compound, space group, case, theory, energy of hydrolysis to PH3 [eV per H₂O]
In2AlP3, I-4m2, anion: P, HSE06, -1.60